Simulation summary

1. rocksalt silver fluoride (Fm-3m), +2.4% strain along [001], no Poisson relaxation: DFT-LDA mean nearest-neighbour distance 2.394 Å, minimum first-shell distance around F 2.394 Å, maximum first-shell F–neighbour separation r_max 2.451 Å
2. ordered CuTlS0.5Se1.5 (C2), at the lattice parameters of Cu2In2SSe3: DFT-LDA mean nearest-neighbour distance 2.335 Å, mean bond length between the Tl site and its 4 nearest neighbours 2.619 Å